optB88-vdW//rev-vdW-DF2 run on reaction Al(C2H5)Cl* → Al(C2H5)* + Cl* on Al-terminated D023-ZrAl3(110) (remark: this method puts whole depositions too far uphill) finished: reaction energy with each species adsorbed separately = -0.02 eV
rev-vdW-DF2 run on SiH3Cl adsorbed on Si-terminated tetragonal MoSi2(112) precovered with 3.6 (Cp) per nm², 1.65 nm² cell (remark: this method missed its lab check on clean surfaces; the search may have missed a lower arrangement of the layer; the clean surface's cell may differ in width) finished: weakening of adsorption relative to the clean surface (positive if weaker) = 0.05 eV
HSE06+D3(BJ) run on an O vacancy near the interface of amorphous Al2O3 on monolayer WSe2, 2.5 Å into the amorphous Al2O3 from interface 2, at a site bonded to 3 Al (remark: one site in one model) finished: total spin magnetization in charge state +2 = 0.00 μ_B, d(Al–Al), shortest across the vacancy in the +2 charge state = 2.69 Å
ωB97M-V/SMD//B3LYP-D4 run on Si-Si bond cleavage in Si(SiH3)F2-SiH3 (a cluster model of silicon) by HF2⁻ in aqueous solution, 2 further explicit waters, etchant at 1 mol/L, associative path (remark: this method missed its lab check) finished: free energy of activation ΔG_act (25 °C, max. rise from reactants or any prior minimum) = 58.8 kJ/mol, log10 k (Eyring, per bond, k in s⁻¹, 25 °C, 1 M etchant) = 2.5, log_10 of the per-bond second-order Eyring rate constant (M⁻¹ s⁻¹) at 25 °C in the dilute limit = 3.3
r²SCAN run on Nb on Hf's site near the interface of monoclinic HfO2(001) on amorphous SiO2, 1.0 Å into the monoclinic HfO2 from interface 2, at a site bonded to 7 O (remark: one site in one model; shallow levels aren't counted) finished: most stable charge state for EF at the valence band maximum of monoclinic HfO2 = 1 e, stable q for EF = CBM of monoclinic HfO2 = -1 e
RPBE on r²SCAN geometries run on titanium diboride (TiB2) (space group P6/mmm), interstitial vanadium atom (remark: not checked against measurements; may not be converged with the cell's size) finished: E_sol(V) vs. bulk V = 9.71 eV
r²SCAN run on polar orthorhombic (Pca21) Hf0.5Zr0.5O2 with Zn on 3.12% of the cation sites and W on 3.12% of the cation sites, stress-free, one quasi-random Hf15Zr15ZnWO64 cell, uniform polarization reversal with the polar and spacer layers swapping roles (remark: not checked against measurements; another path to the same state is lower) finished: polarisation switching barrier = 49.6 meV per formula unit
RPBE run on Zn_6/ZrN(100) (clean surface), lowest form found, unreacted with the surface (remark: the same calculation in r2SCAN+rVV10 missed its lab check; a larger cell may hold a lower, longer shape; the program warned about an electronic state; the flat form isn't level) finished: energy to remove one atom from the cluster as an isolated adatom = 0.46 eV